Computed values

HfO2 (Pca21), In on Hf's site, charge -2, spin 1/2, about C1 symmetry, nucleus: O with 3 Hf at 2.08 to 2.17 Å, 2.53 Å from the atom with the most spin; r2SCAN on HSE06 geometries (remark: this charge is never the stable one; the electron may be partly the host's own; the sign means little, as η is near 1); ¹⁷O quadrupolar coupling constant CQ: -1.33 MHz
monoclinic ZrO₂, O-site N paired with interstitial F, charge -1, spin 1/2, on the O site with 3 Zr at a mean 2.09 Å, about C1 symmetry, nucleus: O with 3 Zr at 2.05 to 2.11 Å, 2.45 Å from the atom with the most spin; DD-PBE0 on HSE06 geometries (remark: this charge is never the stable one; the sign means little, as η is near 1); ¹⁷O quadrupolar coupling constant CQ: 0.63 MHz
θ-Al₂O₃, Al-site Mg paired with Al-site Mg, charge +1, spin 3/2, on the Al site with 4 O at a mean 1.77 Å and the Al site with 6 O at a mean 1.93 Å, about C1 symmetry, nucleus: O with 2 Al at 1.82 to 1.92 Å and 1 Mg at 1.93 Å, 3.1 Å from the atom with the most spin; r2SCAN on HSE06 geometries; ¹⁷O quadrupolar coupling constant CQ: -8.25 MHz; spin density integrated over the atom's Voronoi cell: 0.559 electrons
α-quartz GeO2 (P3121), F on O's site next to F on O's site, charge -1, spin 1/2, about C1 symmetry, nucleus: O with 2 Ge at 1.72 to 1.81 Å, 3.96 Å from the atom with the most spin; r2SCAN on HSE06 geometries (remark: this charge is never the stable one); ¹⁷O quadrupolar coupling constant CQ: -7.41 MHz; spin density integrated over the atom's Voronoi cell: 0.062 electrons
HfZrO4 (Pc), Rh on Hf's site, polar orthorhombic phase, Hf and Zr in alternate (001) planes, charge 0, spin 1/2, about C1 symmetry, nucleus: O with 1 Hf at 2.02 Å and 2 Zr at 2.02 to 2.13 Å, 2.81 Å from the atom with the most spin; PBEsol on HSE06 geometries (remark: the sign means little, as η is near 1); ¹⁷O quadrupolar coupling constant CQ: 0.75 MHz
hafnon (HfSiO₄), Hf-site vanadium, charge 0, spin 1/2, about D2d symmetry, nucleus: O with 1 Si at 1.63 Å, 1 V at 2.05 Å and 1 Hf at 2.27 Å, 2.05 Å from the atom with the most spin, mean of 4 alike; HSE06 (remark: the sign means little, as η is near 1); ¹⁷O quadrupolar coupling constant CQ: -4.27 MHz; ηQ: 0.91
ZrSiO4 (I41/amd), P on Si's site next to a vacancy of O, charge 0, spin 1/2, about Cs symmetry, nucleus: O with 1 Si at 1.63 Å and 2 Zr at 2.12 to 2.28 Å, 5.77 Å from the atom with the most spin; r2SCAN on HSE06 geometries; ¹⁷O quadrupolar coupling constant CQ: -2.77 MHz; spin density integrated over the atom's Voronoi cell: 0.008 electrons
quartz (SiO₂) (P3₂21), Si-site Ga paired with interstitial Na, charge +1, spin 1/2, about C1 symmetry, nucleus: O with 1 Si at 1.70 Å and 1 Ga at 1.97 Å, with the most spin; r2SCAN on HSE06 geometries (remark: HSE06, which gave the structure, may spread the hole too far); ¹⁷O quadrupolar coupling constant CQ: -10.5 MHz; spin density integrated over the atom's Voronoi cell: 0.702 electrons